First-principles data

* trigonal Be15 Li1 Pd2 in P3m1, (10-11) surface plane: DFT (r2SCAN) surface energy per unit area 2.10 J m-2
* Ti3WO8 in P2/m: r²SCAN+U min(E_non-FM) − E_FM -130 meV per magnetic atom